Calculated properties

- orthorhombic Li₂PdH₄ (Cmce): r²SCAN crystal density 3.38 g/cm3, energy of cohesion 2.70 eV/atom, density of states at the Fermi level 0.092 per eV per atom
- trigonal Sc₃Ti₄Ge₂N₁₀ (P3̄m1): r²SCAN crystal density 4.99 g/cm3, formation energy with respect to competing phases 27 meV/atom, energy of cohesion 6.09 eV/atom, density of states at the Fermi level 0.24 per eV per atom